Simulation summary

With hybrid DFT (HSE06), we obtain for a pair made of a Ca substitutional on Ga and a Ti substitutional on Ga in monoclinic gallium sesquioxide (charge +1, spin 1/2, on the Ga site with 6 O at a mean 2.00 Å and the Ga site with 6 O at a mean 2.00 Å, about C1 symmetry, nucleus: Ca with 6 O at 2.14 to 2.30 Å, part of the defect, 2.3 Å from the atom with the most spin) (remark: the isotropic part lacks core polarization) a ⁴³Ca Fermi contact coupling of 2.31 MHz and an anisotropic ⁴³Ca hyperfine constant b (A∥ = a + 2b) of -0.44 MHz.